DFT results

slab model of the tetragonal Hf₀.₅Zr₀.₅O₂ (101) surface (P42/nmc, free-standing, 5 cation layers), clean film at a biaxial strain of -1.5%, Hf planes alternating with Zr planes, indexed to a 3.6 × 3.6 × 5.2 Å bulk cell by one-shot HSE06 on r2SCAN+rVV10 orbitals and geometries (remark: not checked against measurements; the k-mesh can miss a band edge) → ionisation energy E_I on the P+ side 7.98 eV, ionization energy of the negative polar surface 8.05 eV, electron affinity (positive polarization face) 2.30 eV, E_ea (negatively polarised face) 2.36 eV, theoretical band gap E_g (counting any surface states) 5.68 eV
slab model of the tetragonal HfO₂ (100) surface (P42/nmc, free-standing, 8 cation layers), hkl for a 3.6 × 3.6 × 5.2 Å cell, adsorbate-free, in-plane cell optimized, areas quoted as cleaved by HSE06 on r2SCAN+rVV10 geometries (remark: not checked against measurements; the film left that phase as it relaxed, and what it became depends on the search; the k-mesh can miss a band edge) → mean ionization potential (IP) of the top and bottom surfaces 7.57 eV, depth of the conduction band minimum below the vacuum level, averaged over both faces 1.77 eV, theoretical band gap E_g (counting any surface states) 5.81 eV
isolated slab with 8 metal-atom layers built from bulk P21/c ZrO₂ in the (001) orientation, zero adsorbate coverage by one-shot HSE06 on r2SCAN+rVV10 orbitals and geometries (remark: this method missed its lab check; the k-mesh can miss a band edge) → E_vac − E_VBM(bulk) averaged over both surfaces 8.33 eV